When Ba<sub>2</sub>Cu<sub>2</sub>HfSe<sub>5</sub> [#12] is calculated with HSE06, the calculated band gap is 0.81 eV.

We ran r2SCAN+rVV10 on Heusler Co<sub>2</sub>ZrAl and found that its net moment is 0.00 μB/atom. Experimentally, it has a saturation moment per atom of 0.152 μB (L2_1).

We ran HSE06 on CaTi<sub>2</sub>SnO<sub>6</sub> [#38] and found that its calculated band gap is 2.87 eV.

We ran r2SCAN+rVV10 on KInSe<sub>2</sub> [#140] and found that its bulk modulus is 27 GPa.

We ran r2SCAN+rVV10 on Mn<sub>2</sub>Rh [#63] and found that its bulk modulus is 141 GPa.

We ran r²SCAN on CuMg<sub>2</sub>GaSe<sub>4</sub> [#121] and found that its net moment is 0.00 μB/atom.

We ran the study of a defect (r2SCAN, against HSE06's band edges) on Sb incorporated on the vanadium sublattice in Wadsley–Roth Nb<sub>9</sub>VO<sub>25</sub> and found that its defect's formation energy in mid-gap, under the growth that favours it is 0.64 eV.

When Mg<sub>4</sub>CdTe<sub>5</sub> [#82] is calculated with the study of doping limits (r2SCAN, against HSE06's band edges), the p-type doping limit above the valence-band top is 0.20 eV, the n-type doping limit below the conduction-band bottom is 0.19 eV and the lower doping limit is 0.19 eV.

We ran vdW-DF3-opt2 on A7 P [R-3m] and found that its elongation of the equilibrium shape is 1, its flatness of the equilibrium shape is 2.12, its share of the equilibrium shape on its main form of face is 38 %, its mean surface energy of the equilibrium shape is 0.48 J/m², its formation energy of a 5 nm particle is 0.080 eV per atom and its sphericity of the equilibrium shape is 0.83.

When SrNiGe [#62] is calculated with r²SCAN, the shear modulus is 29 GPa and the Young's modulus is 73 GPa.

When Zr<sub>2</sub>InN [#194] is calculated with r²SCAN, the elongation of the equilibrium shape is 1.28, the flatness of the equilibrium shape is 1, the share of the equilibrium shape on its main form of face is 48 %, the mean surface energy of the equilibrium shape is 1.606 J/m², the formation energy of a 5 nm particle is -0.998 eV per atom and the sphericity of the equilibrium shape is 0.93.

When a neutral vacant S site in KIrS<sub>2</sub> [#166] (S-rich) is calculated with r²SCAN, the defect formation energy is 3.25 eV.